polar Pca2_1 ZrO₂(001) slab between the Ti faces of two TiN(111) electrodes shorted together, 8 cation planes thick, rock-salt TiN strained to fit the film, abrupt single-domain model, polarization counted from cubic fluorite, with 1/2 O removed for each outermost cation at its top interface, polarized away from the top interface, at the interface that the polarization points away from / r2SCAN+rVV10 (remark: not checked against measurements) / distance between the film's outermost cation plane and the first electrode plane: 2.79 Å / out-of-plane buckling of the electrode's atomic layer adjacent to the film: 0.13 Å / Bader charge per unit area of the electrode half nearer the interface: 2.76 e/nm² / average Bader charge of the film's outermost O atoms: -1.41 e / max. height of film O above the film's terminating cation layer: 1.73 Å